Within r2SCAN+rVV10, PtCoNi in P3m1 is found to have a theoretical energy gap of 0.00 eV.
Within HSE06, Au4Ga3P3 in P3m1 is found to have a theoretical energy gap of 0.00 eV.
Within sX-LDA, AlNF in C2/m (on the lattice of InNF) (remark: doubtful: it relaxed to a cell whose proportions differ from the given one's by over 8%) is found to have a theoretical energy gap of 0.73 eV.
Within PBEsol, trigonal Sr3Pb3N2Bi2 in P-3m1, no. 164 (at 4 GPa) is found to have a theoretical energy gap of 0.00 eV.
Within r2SCAN, MnW5 in Cmmm (spins alternating (110) planes) is found to have a theoretical energy gap of 0.00 eV.
tetragonal Cu2MgGeSe4 in I-4, no. 82 (on the lattice of MgCu2SnSe4) was studied in PBEsol, where its theoretical energy gap equals 0.00 eV.
Within HSE06, Y2Co3NiSi4 in C222 is found to have a theoretical energy gap of 0.00 eV.
tetragonal Cu2Cs3I in P4/mmm, no. 123 was studied in SCAN (remark: doubtful: the gap is so narrow that the bands may be crossed or inverted), where its theoretical energy gap equals 0.12 eV.
Within r2SCAN, monoclinic Al7NiPt2Ru4 in C2/m, no. 12 is found to have a theoretical energy gap of 0.00 eV.
Ba2RuCoO6 in C2/m (on the lattice of Sr2RuCoO6) was studied in r2SCAN, where its theoretical energy gap equals 0.00 eV.
orthorhombic Mo5NbTa6 in Immm, no. 71 was studied in HSEsol, where its theoretical energy gap equals 0.00 eV.
monoclinic Ti2UO6 in C2/m, no. 12 was studied in PBEsol+SOC (remark: doubtful), where its theoretical energy gap equals 0.00 eV.
trigonal Ga4In2P3Sb3 in P3m1, no. 156 (on the lattice of In2Al4P3Sb3) was studied in HSE12, where its theoretical energy gap equals 0.00 eV.
MgCu2SiSe4 in I-42m was studied in PBEsol, where its theoretical energy gap equals 0.76 eV.
Ta2NbW5 in Amm2 was studied in HSE06, where its theoretical energy gap equals 0.00 eV.
tetragonal InMg2SrGe in I4mm, no. 107 was studied in HSE06, where its theoretical energy gap equals 0.00 eV.